Simulation summary

compound & space group & case & functional & remark & result \\
\hline
triclinic C23H25NO4 & P-1 & - & HSE06+D3 & - & calculated lowest direct band-gap energy E_dir 2.644 eV \\
monoclinic PbSn4Se5 & C2/m & -1.2% biaxial strain in the (001) plane & DFT-r2SCAN & - & volume per atom 27.3 Å³ per atom \\
orthorhombic Nb2Fe3Pt3 & Pmmm & - & DFT-PBEsol & - & calculated band gap E_g 0.00 eV \\
monoclinic Ni3AgSn2Sb & Cm & at 4 GPa & DFT-PBEsol & - & density of electronic states g(E) within roughly 0.2 eV on either side of the Fermi level 0.442 states/eV per atom \\
tetragonal ordered Mg0.4Zn0.6S & I-4m2 & on the lattice of Mg2Cd3S5 & DFT-PBEsol & - & calculated band gap E_g 1.81 eV \\
TiCoNiZn & F-43m & - & PET-OMat-S (machine-learned potential) & - & formation enthalpy -0.36 eV per atom \\
rhombohedral Sr2AgO2I & R-3m & - & evGW@r2SCAN & - & calculated band gap E_g 5.19 eV \\
Cu2AlInO4 & R-3m & - & r2SCAN+D3(BJ)-ATM & - & calculated band gap E_g 0.87 eV \\
tetragonal Ti4Mn & I4/m & - & DFT-r2SCAN & - & volume per atom 15.6 Å³ per atom \\
rhombohedral CuCrTe2 & R-3m & at 2 GPa & DFT-PBEsol & - & calculated band gap E_g 0.00 eV \\
orthorhombic ZrCoSi & Pnma & - & AM05 & - & volume per atom 14.3 Å³ per atom \\
tetragonal TiZnGa2 & P4/mmm & - & DFT-PBEsol & - & density of electronic states g(E) within roughly 0.2 eV on either side of the Fermi level 0.281 states/eV per atom; average v_F 6.750 10⁵ m/s; polycrystalline shear modulus in the Voigt-Reuss-Hill approximation 75.23 GPa; E_Hill 186.0 GPa; second-order elastic constant C11 214.9 GPa; second-order elastic constant C12 66.93 GPa \\
orthorhombic CsMg3CdP3 & Pmm2 & - & DFT-HSE06 & doubtful: it includes the strain energy of another functional's geometry & formation enthalpy -0.62 eV per atom \\
cubic Na2AgRhCl6 & Fm-3m & - & PET-OMAD-S (machine-learned potential) & - & volume per atom 23.6 Å³ per atom \\
Ag7Ni3 & C2/m & - & DFT-HSE06 & - & density of electronic states g(E) within roughly 0.2 eV on either side of the Fermi level 0.276 states/eV per atom; degree of spin polarisation around E_F -22.14 %; maximum spin magnetic moment on a single atom 0.931 Bohr magnetons \\
NbMoCr2N2 & P4mm & -1.5% biaxial strain in the (001) plane, other dimensions held & WC & - & calculated band gap E_g 0.00 eV \\
tetragonal In4GeBi2Te & I-42m & - & DFT-HSE06 & - & calculated band gap E_g 0.00 eV \\
trigonal Cd3Be5S4Se4 & P3m1 & at 4 GPa & DFT-r2SCAN & - & electron effective mass 0.32 mₑ \\
fergusonite YNbO4 & C2/c & +3.38% shear strain between [100] and [010] & PET-MAD-S 1.6 (machine-learned potential) & - & strain-induced change in total energy 2.501 meV atom⁻¹; shear stress component 1.893 GPa \\
tetragonal RaAgSF & P4/nmm & - & rSCAN & - & volume per atom 22.3 Å³ per atom \\
trigonal Hf3TaBi2As2 & P3m1 & - & HSEsol & - & density of electronic states g(E) within roughly 0.2 eV on either side of the Fermi level 0.281 states/eV per atom \\
hexagonal Cr4AuGeC2 & P-6m2 & - & PBEsol+SOC & - & density of electronic states g(E) within roughly 0.2 eV on either side of the Fermi level 0.962 states/eV per atom \\
monoclinic Bi2Sb4SeTe8 & Cm & +3.6% biaxial strain in the (001) plane & MACE-MPA-0+D3(BJ) (machine-learned potential) & - & strain-induced change in total energy 12.03 meV atom⁻¹; mean biaxial stress (tension positive) 1.617 GPa \\
tetragonal CuAgB2Se4 & I-4 & +0.5% biaxial strain in the (001) plane & ωB97X & - & calculated lowest direct band-gap energy E_dir 7.014 eV \\